DD-RSH-CAM predicts that the palladium interstitial in 2H-WSe₂ has a shortest Pd–Se bond length, q = 0 of 2.33 Å.